First-principles data

At the r2SCAN level, As2 Ba3 Mn2 Te2 (1 0 7) (I4/mmm) shows a surface energy of 0.50 J/m2.
At the r2SCAN level, Fe3 P2 W1 (0 1 1) (Pmn2₁) shows a surface energy of 2.19 J/m2.
At the r2SCAN level, the (130) surface of TiO2 (C2/c) shows a surface energy of 0.97 J/m2. Experiment gives TiO2 (rutile, P42/mnm) a mean surface energy of 2.2 J/m² (anhydrous surface).
According to r2SCAN+U, the (001) surface of NdCrO3 (Pnma) has a surface energy of 1.75 J/m2.
According to r2SCAN, the (10-10) surface of TcRu3 (P63/mmc) has a surface energy of 3.01 J/m2.
At the r2SCAN level, Cu1 Hf1 Pt1 (0 1 0) (Cmcm) shows a surface energy of 1.83 J/m2.
According to r2SCAN, t-hafnium(IV) oxide (1 0 2) has a surface energy of 1.29 J/m2.
According to r2SCAN, the (10-11) surface of Ca5Fe6O14 (R-3) has a surface energy of 0.99 J/m2.
At the r2SCAN level, Co2 Sb1 Te1 (202̄1) (P6̄m2) shows a surface energy of 0.76 J/m2.
At the r2SCAN level, Ni4 Sn4 Ta3 (1 0 2) (I4̄2m) (non-spin-polarized) shows a surface energy of 1.82 J/m2.
At the r2SCAN level, CuAu-type NiPt (1 0 0) shows a surface energy of 1.99 J/m2.
According to r2SCAN, the (0 0 1) surface of BiPO₄ (bismuth orthophosphate) (I4₁/a) has a surface energy of 0.59 J/m2.
At the PBEsol level, Hf1 Ti1 (3 1 0) (Pm3̄m) shows a surface energy of 1.84 J/m2.
According to r2SCAN, the (21-30) surface of Fe6Si2B (P-62m) has a surface energy of 2.40 J/m2.
At the r2SCAN level, the (010) surface of Rb2TlBi2F10 (Pmmm) shows a surface energy of 0.23 J/m2.
According to r2SCAN+rVV10, the (101) surface of Ba2As (I4/mmm) has a surface energy of 0.51 J/m2.
According to r2SCAN, As4 Tc1 (1 3 2̄) (Cc) (remark: may be polar) has a surface energy of 0.88 J/m2.
At the r2SCAN level, the (20-21) surface of TiV2Pd9 (P-3m1) shows a surface energy of 1.66 J/m2.
At the r2SCAN level, the (211) surface of RbK3Si4 (P-43n) (remark: may be polar) shows a surface energy of 0.34 J/m2.
At the r2SCAN level, Co2 Pt1 (101̄2) (P3̄m1) shows a surface energy of 1.83 J/m2.
At the r2SCAN level, the (10-1) surface of Ba2Sb2Te5 (P21/c) shows a surface energy of 0.20 J/m2.
According to PBEsol, Ca6 Co1 Pd8 Si3 (1 1 1̄) (C2/m) (non-spin-polarized) has a surface energy of 1.21 J/m2.
At the r2SCAN level, Ge1 V8 W1 (1 0 2̄) (P2/m) shows a surface energy of 2.75 J/m2.
At the r2SCAN level, Al1 C3 N1 Si2 Ti1 (112̄0) (P3m1) shows a surface energy of 2.60 J/m2.